Simulation summary

| Compound | Case | Method | Remark | Harmonic vibrational wavenumber ν̃ [cm^-1] |
|---|---|---|---|---|
| α-cristobalite SiO₂(101) surface with 4.9 single silanol groups per nm² | band of the torsion of OH bonded to Si (mixed with the Si-O stretch of OH bonded to Hf and Si; one mode per cell) at the reacting site after the step O-Hf(OMe)3* → O-HfH(OMe)2* + H2C=O (earlier: Hf(OMe)4 monomer binds at O-H and loses OMe as MeOH), 1.6 nm² cell | rev-vdW-DF2 | such values missed their lab check in r2SCAN+rVV10; the product may have lower forms | 842 |